Computed values

gaseous FeBr⁻, quintet, anion of: iron monobromide; ωB97X-D3(BJ); Fe–Br distance: 2.432 Å